According to DFT (LDA), P6_3mc GaN ((0001) thin film under -2% biaxial strain) (remark: not checked against measurements) has a static permittivity perpendicular to c (at fixed strain) of 9.22 and a static permittivity along c (at fixed strain) of 10.45.

At the DFT-r2SCAN level, Si at the coincidence interface of Cu(111) with Ru(0001) (most stable site, one solute atom per 0.72 nm², matched at 13:12 surface cells, rotated by 16.1°, Ru strained by -2.7% and -2.7%) (remark: an idealized interface, with no sites tried inside the Ru) shows a shortest Si-Cu distance from the solute of 2.38 Å, a shortest Si-Ru distance from the solute of 2.45 Å, a Bader charge of the Si solute of 0.24 e and a Voronoi volume of the Si solute of 12.0 Å³.

At the DFT-HSE06 level, an interstitial C atom (C_i) in w-aluminium nitride (total magnetization (μB): 2 for q = 0, 1 for q = -1, metastable minimum for q = 0) (remark: the spin is unsure; such barriers missed their lab check, and real ones can be far lower) shows a classical capture barrier from the configuration-coordinate curves (electron capture at charge 0) of 0.17 eV, a Marcus capture barrier (electron capture at charge 0) of 0.18 eV and a Marcus capture barrier (hole capture at charge -1) of 1.37 eV.

At the r2SCAN+rVV10 level, anatase TiO2 with 1 La for Ti and 1 P for Ti in 8 formula units (lowest arrangement found, stress-free, space group P1, the ideal anatase cell's axes a ≤ b) (remark: not checked against measurements; the anatase cell is probably only metastable; the anatase cell is partly reconstructed; includes local shifts around the defects) shows a mean polar displacement of Ti along a of 0.095 Å, a mean polar displacement of Ti along b of 0.069 Å, a mean polar displacement of Ti along c of 0.039 Å and an ionic polarization from formal charges of 62.8 μC/cm².

At the rev-vdW-DF2 level, Rh(C2H4)2* → Rh(C2H4)* + C2H4* on Al/Rh-terminated RhAl(110) shows a Rh-C distance in the transition state (breaking bond) of 3.42 Å, a magnitude of the transition state's imaginary frequency (rigid slab) of 47 cm-1, a net Bader charge on the adsorbate in the transition state of -0.72 e and a zero-point correction to the forward barrier of -0.02 eV.

According to LAK on r2SCAN geometries, an O atom (bonded to 1 In, 1 Ga and 1 Zn; 3.65 Å from the defect) at an O vacancy (charge +2; the missing O was bonded to 1 Ga and 2 Zn; nearest metals Zn at 2.3 Å, Ga at 2.3 Å, Ga at 3.0 Å, Zn at 3.2 Å and Ga at 3.8 Å) in low-density non-crystalline InGaZnO4 (mass density 5.53 g/cm³) (remark: such values missed their lab check; a learned potential made the glass; includes a lasting rearrangement of the glass) has a quadrupole coupling C_Q of ¹⁷O of 3.50 MHz.

At the PBEsol on rescaled r2SCAN geometries level, Br trapped at a vacancy in Rh (space group Fm-3m) (vacancies in equilibrium, under 1 bar of Br2, if no compound forms) (remark: not checked against measurements) shows a log10 of the solubility in Br atoms per host atom (100 °C) of -41.7, a log10 of the solubility in Br atoms per host atom (400 °C) of -24.7 and a log10 of the solubility in Br atoms per host atom (800 °C) of -16.7.

At the RPBE level, F migration by the interstitial mechanism in Nb (space group Im-3m) (path: the lowest for long-range travel) (remark: an unconfirmed saddle; the same calculation in PBEsol missed its lab check) shows a migration volume (positive if pressure raises the barrier) of 1.9 Å³, a slope of the migration barrier with tensile biaxial strain in the (110) plane (minimum over orientations) of -20 meV/%, a slope of the migration barrier with tensile biaxial strain in the (110) plane (maximum over orientations) of 10 meV/%, a slope of the migration barrier with tensile strain under uniaxial stress along [100] (minimum over orientations) of -17 meV/% and a slope of the migration barrier with tensile strain under uniaxial stress along [100] (maximum over orientations) of 17 meV/%.

At the detailed balance with unit sticking on r2SCAN+rVV10//rev-vdW-DF2 level, (CH3)3CNH2 on W(110) (remark: the same calculation in rev-vdW-DF2 missed its lab check on binding energies) shows a log10 of the desorption rate constant in s⁻¹ (200 °C) of 0.7, a log10 of the desorption rate constant in s⁻¹ (300 °C) of 3.5 and a log10 of the desorption rate constant in s⁻¹ (400 °C) of 5.5.

According to ωB97M-V//ωB97X-D3(BJ), the gas-phase dissociative electron attachment e⁻ + Ni(CO)3(py) → Ni(CO)2(py)⁻ + CO (py: pyridine) (remark: not checked against measurements) has a thermochemical threshold energy at 0 K of 0.40 eV.

According to HSE06-D3(BJ)//r2SCAN+rVV10, the etch step (*O)SiF3 + SF4(g) → *OSF3 + SiF4(g) (SF4 breaking the last Si-O back bond; once the site has reacted with 2 HF) on α-cristobalite SiO2(101) slab terminated by 4.9 single Si–OH groups per nm² of surface (supercell cross-section 1.63 nm²) (remark: r2SCAN+rVV10 missed its lab check on barriers) has an activation barrier (from the adsorbed state) of 1.19 eV, a transition-state energy (relative to the separated reactants) of 0.71 eV and a reverse barrier (from the adsorbed products) of 0.74 eV.

At the HSE06 on r2SCAN geometries level, a Zn atom (bonded to 4 O at 1.94 to 2.10 Å) in a-InZnO (In:Zn = 1:5) (pristine, quenched model 2) (remark: such values missed their lab check; a learned potential made the glass; the sign means little, as η is near 1) shows a quadrupole coupling C_Q of ⁶⁷Zn of -14.9 MHz.

At the optB88-vdW//r2SCAN+rVV10 level, the reaction C2H5S2* → C2H4S + S* + H* at a full inhibitor layer of 1,2-ethanedithiol (bound by ethanedithiol + NH2* → C2H5S2* + NH3; 3.4 per nm²) on NH2/NH-terminated amorphous Si3N4 (4.3 NH2/nm², 4.3 NH/nm²) (simulation cell cross-section 1.16 nm²) (remark: r2SCAN+rVV10 missed its lab check on layers' densities and losses; its edge-sharing tetrahedra may be unusually reactive; one patch of a glass that a learned potential made; other bonds change too; the reference surface relaxed to a lower form; the slab has a lower form) shows an activation barrier of 2.17 eV, a reaction energy (to the adsorbed products) of 0.88 eV, a reaction energy (to the separated products) of 1.56 eV and a desorption energy of the gaseous product of 0.69 eV.

At the RPBE//r2SCAN+rVV10 level, the reaction MoO2Cl* → MoO2* + Cl* (further dissociation; following MoO2Cl2 → MoO2Cl* + Cl*; the grafted Mo is bonded to one N and one Ti of the surface) on bare TiN(100) (1.16 nm² cell) (remark: not checked against measurements) shows a reaction energy (to the product, at the best site found) of 0.38 eV.

According to rev-vdW-DF2, CHF3 on a distorted clean cubic TaN(100) surface (adsorbed as the whole molecule, 0.65 per square nanometre) (remark: the same calculation in r2SCAN+rVV10 missed its lab check; the thin slab distorts; the surface is metastable, as it has a lower form) has an adsorption energy (negative if bound) of -0.28 eV.

At the DFT-r2SCAN level, an O atom (bonded to 4 In; 2.47 Å from the defect) at interstitial H (charge -1; as H on metal; nearest metals In at 1.8 Å, In at 2.1 Å, Zn at 2.3 Å, In at 3.2 Å and In at 3.3 Å) in amorphous In-Ga-Zn oxide (In:Ga:Zn = 5:1:3) (remark: such values missed their lab check; a learned potential made the glass; usually not the lowest form at this charge; includes a lasting rearrangement of the glass) shows a quadrupole coupling C_Q of ¹⁷O of 3.55 MHz and a field-gradient asymmetry η of 0.74.